DFT results

α-cristobalite SiO2(101) with 4.9 single silanols per nm², gain peak (mostly the O-H stretch of weakly hydrogen-bonded OH bonded to Si; the lower in wavenumber of 2 such) in the infrared difference spectrum (after less before, reacting groups only, field normal to the surface, 20 cm-1 line width) of the step O-H* + RuCpEt(CO)2 → O-Ru(C5H5)(CO)2* + C2H6, 1.6 nm² cell | r²SCAN+rVV10 (remark: not checked against measurements; the product may have lower forms) | IR intensity increase ΔI per cell, as one line of the same peak height: 18 km/mol
monoclinic ZrO2 (P21/c), interstitial N, net spin 1 μB at charge 0 and 0 μB at charge -1, in a metastable form at charge 0 | HISS + one-dimensional multiphonon theory with HSE06 coupling (remark: one charge is never the lowest (negative U); depends on where the coupling is taken; such values missed their lab check badly, and real capture can be far faster) | electron capture cross-section σn at room temperature via direct multiphonon emission, defect charge q = 0 before capture: 5.7e-21 cm²
Ta2N (P-3m1, No. 164), freestanding (0001) thin film (t = 3.92 nm), 24 atomic layers thick, Ta surface and N subsurface layers on each side, 1.26 Å apart before relaxation | RPBE on rescaled r²SCAN geometries (remark: not checked against measurements) | energy ΔE above the bulk crystalline phase (T = 0 K): 0.121 eV per atom | effective surface energy γ_eff at 0 K (excess energy per nominal area): 2.78 J/m2
unsupported (111) nanosheet comprising 6 cationic layers of orthorhombic Pca21-Hf0.5Zr0.5O2, polar axis c, Hf and Zr in alternate planes, with 1 × (OH⁻ added on the positive face and H⁺ added on the negative face), doped with 2 N for O and 1 O vacancy per 45 Å² cell, dopants in the middle layers | r²SCAN+rVV10 (remark: not checked against measurements) | mean number of cations bound to N: 4 | mean N–ligand bond length: 2.140 Å | average q_Bader(N): -1.71 e | shortest distance from O vacancy to N: 4.15 Å | shortest interatomic distance d(N–N): 4.36 Å | mean Δ(bond vector) far from dopants: 0.05 Å